Calculated properties

According to r2SCAN meta-GGA, Sr$_3$Au$_4$Ga$_2$ intermetallic (C2/m) has a states at the Fermi level per eV per atom of its element (Sr 4d) of 0.50, a states at the Fermi level per eV per atom of its element (Au 5d) of 0.073, a states at the Fermi level per eV per atom of its element (Ga 4s) of 0.051 and a states at the Fermi level per eV per atom of its element (Ga 4p) of 0.94.